Computed values

Zn on Y's site in cubic Y2O3 [Ia-3] (site 24d at 0.28 0 0.25, in the growth that favours it most) was studied in r2SCAN with HSE06 band edges, where its formation energy with Fermi level at valence band top (charge +3) equals 0.54 eV, its formation energy with Fermi level at valence band top (charge +1) equals 1.88 eV, its formation energy with Fermi level at valence band top (charge 0) equals 2.52 eV and its formation energy with Fermi level at valence band top (charge -1) equals 3.95 eV.
Within r²SCAN, the (214) surface of V4O7 (tetravanadium heptoxide) [#2] (terminated by a half layer of O over a half layer of O and V4O3) is found to have a surface energy of 1.23 J/m².
Within PBE0, Mg on Zr's site next to Y on Zr's site in monoclinic ZrO2 [P21/c] is found to have a binding energy (positive if they attract) (Mg_Zr(0) + Y_Zr(-1) → Mg_Zr–Y_Zr(-1)) of 0.20 eV and a binding energy (positive if they attract) (Mg_Zr(-2) + Y_Zr(-1) → Mg_Zr–Y_Zr(-3)) of -0.25 eV.
H in an interstitial position in barytocalcite Ba0.5Ca0.5CO3 was studied in DD-RSH-CAM, where its transition level above valence band (+1/-1) equals 5.24 eV and its transition level below conduction band (+1/-1) equals 4.20 eV.
A substitutional F impurity at the O site in As1 O1 Y1 Zn1 [#129] was studied in r2SCAN with HSE06 band edges (remark: further charges may be stable), where its transition level above valence band (+1/-1) equals 1.78 eV and its transition level below conduction band (+1/-1) equals 0.02 eV.
Within DD-RSH-CAM, a substitutional S impurity at the N site in C4 N5 Rb1 [#14] (at (0.12, 0.63, 0.91) on a 4e lattice site) is found to have a transition level above valence band (+1/0) of 4.23 eV and a transition level below conduction band (+1/0) of 3.01 eV.
Within r2SCAN+rVV10, a neutral Hf vacancy in HfTe5 [Cmcm] (Hf-rich) is found to have a formation energy of 4.63 eV.
An As self-interstitial in ordered Ga0.875Al0.125As [#216] was studied in r2SCAN with HSE06 band edges, where its unpaired electrons (charge +1) equals 0.00, its unpaired electrons (charge 0) equals 1 and its unpaired electrons (charge -1) equals 0.00.
Cu1 P1 S3 [#148] was studied in r2SCAN+rVV10, where its net magnetic moment equals 0.19 μB per atom.
Within r2SCAN+U, the (001) surface of Mn2FeWO6 [P1] (ending in Fe over 3 O, from the bulk band edges) is found to have an electron affinity of 3.07 eV.
Se4 Sn1 Ti1 [#10] was studied in r2SCAN+rVV10, where its exfoliation energy equals 17.4 meV/Å², its exfoliation energy equals 70 meV/atom, its exfoliation energy from a better stacking equals 18.4 meV/Å², its layer states at Fermi level equals 0.21 per eV per atom and its layer band overlap equals 0.49 eV.
Within r2SCAN+U, a random alloy of ZnV0.75Al1.25O4 [I41/amd] is found to have a mean nearest neighbour distances (V–O) of 2.02 Å and a mean nearest neighbour distances (Al–O) of 1.92 Å.
Within HSE06, Ba3 Ga2 O8 Zr1(01-12) surface [#164] (terminated by O (out of BaO2) over BaO and Ga, from the bulk band edges) is found to have an electron affinity of 0.73 eV.
Within HSE06, a substitutional Zn impurity at the Ga site paired with a substitutional Li impurity at the Ga site in wurtzite gallium mononitride [#186] is found to have a net spin moment (charge -1) of 2 μB, a net spin moment (charge -2) of 1 μB and a net spin moment (charge -3) of 0 μB.
Within PBE0, a substitutional Mg impurity at the Hf site in monoclinic hafnium(IV) oxide (remark: the host may rearrange around Mg_Hf(+2); the host may rearrange around Mg_Hf(+1)) is found to have a transition level above valence band (+2/+1) of 0.54 eV.
F on O's site next to O on N's site in Si2N2O [Cmc21] was studied in r²SCAN, where its lowest energy found relative to the nearest pair (charge +2, 3.89 Å apart) equals -0.04 eV.